{"compound": "TlSe-type In0.5Ga0.5Se", "space_group": "I4/mcm", "system": "(110)-plane biaxial strain: +1.5%", "method": "WC", "energy relative to the unstrained structure [meV atom⁻¹]": 2.199, "average in-plane stress (tensile positive) [GPa]": 1.049}
{"compound": "ordered Hf0.25Zr0.75O2", "space_group": "Pmm2", "method": "DFT-LDA", "lattice parameter along the a axis [Å]": 3.554, "b-axis lattice constant [Å]": 7.107, "unit-cell edge length c [Å]": 5.105, "ρ [g/cc]": 7.471, "average distance from each atom to its closest neighbor [Å]": 2.067}